Compound	Space group	System	Method	Remark	Result
BaPt4B4	I4/m	(001) surface, 7.0 Å film	DFT-HSE06	doubtful: the cells may differ in a second way, such as a distortion that only some of them made, so their differences needn't come from the stated change	E_vac − EF 3.69 eV
Ga1 Mg2 N4 P1	Pmn21, no. 31	copper replacing magnesium (Cu_Mg), 25% Cu substitution	B1WC	-	theoretical width of the largest electronic gap close to EF 1.900 eV; net magnetic moment of the simulation cell (spin only) 1 Bohr magnetons; largest local spin magnetic moment μ_spin 0.540 Bohr magnetons